Simulation summary

PET-OMAD-S (machine-learned potential) predicts that TiAg3Zn12 (space group P4/mmm) has a B_0 of 100 GPa.
r2SCAN gives Ag substituting for Ni in NiBiAsO5 (space group P-1) (1 in 4) a net spin magnetic moment per cell of 7 μB and a largest atomic spin magnetic moment of 1.706 μB.
vdW-DF2 predicts that the (0001) surface of Ti2Ni2Zn3 (space group R-3m) (12.4 Å film) has a N(E) within ~0.2 eV of E_F of 0.634 states/eV per atom.
PBEsol gives a substitutional Mo impurity at the Zr site (Mo_Zr) in Zr2S (space group P6_3/mmc) (substitution level 1/16) a N(E) within ~0.4 eV of E_F of 0.709 states/eV per atom.
PBEsol predicts that Al5InAs6 (space group P31m) has a mean atomic volume of 23.6 Å^3/atom.
PBEsol+SOC gives a (110)-oriented slab of lanthanum monoantimonide (t ≈ 15 Å, outermost La atoms replaced with Lu) a calculated VBM–CBM gap of 0.00 eV.
PBEsol+DMFT gives a (0001)-oriented slab of Ti6Bi2N (thickness: approx. 14 Å, indexing: ordered cell) a largest screened d-shell local moment in the paramagnetic phase of 0.432 μB, a largest instantaneous d-shell moment m_inst of 1.717 μB and a quasiparticle mass enhancement of 1.381.
EAM (force field) gives Pd2Au7 (space group P-31m) a B_0 of 172 GPa.
HSE06 gives the (001) surface of Mg3MoN3 (space group Cmcm) (t_film = 8.9 Å) a calculated VBM–CBM gap of 0.00 eV.
r2SCAN predicts that the (11-20) surface of CaAuP (space group P63/mmc) (6.3 Å film) has a VBM depth below vacuum of 4.34 eV.
HSE06 predicts that the (010) surface of FeNiSe4 (space group P2_1/c) (t_film = 11.6 Å) (remark: doubtful: the run may have ended in a false, metastable or unconverged electronic or spin state) has a largest atomic spin magnetic moment of 1.361 μB.
WC gives the (100) surface of CdZn2O3 (space group I-4m2) (t_film = 6.6 Å) an electron affinity χ of 4.42 eV.
GAM predicts that a neutral Zn vacancy (site 1 of 3) in Ca6Zn5Ga (space group Cmmm) (36-atom cell, from the pure elements) (remark: doubtful: it includes the strain energy of another functional's geometry) has a formation enthalpy of 1.05 eV.
HSE06 predicts that HfZr2Ga2 (space group P4/mbm) has a N(E) within ~0.2 eV of E_F of 0.915 states/eV per atom.
r2SCAN predicts that a neutral Zr vacancy (V_Zr) in ZrNbRh6 (space group P6_3/mmc) (48-atom host supercell) has a N(E) within ~0.4 eV of E_F of 0.862 states/eV per atom.
HSE06 predicts that the (11-20) surface of YAuSi (space group P6_3mc) (t_film = 4.3 Å) (remark: doubtful: it includes the strain energy of another functional's geometry) has a surface energy of 1.34 J m⁻².